Computed values

Rh segregant at the Σ3 (112)[11̄0] STGB in bcc Mo, solute concentration at the boundary of 1 atom/0.73 nm² by PBEsol (remark: the same calculation in r2SCAN missed its lab check) -> E_seg at the most favorable segregation site, relative to a substitutional site in bulk Mo (negative if bound) -0.53 eV
Zr-doped Mo(110)/bilayer graphene coincidence interface, Mo-site substitution (most open site), one solute atom every 1.12 nm², 16:22 lattice match of surface cells, rotated 6.2°, graphene under -0.1% and -2.6% strain by r2SCAN+rVV10 (remark: not checked against measurements; an idealized interface, with no sites tried inside the graphene) -> segregation energy ΔE_seg from a bulk Mo substitutional site (negative if bound) -1.79 eV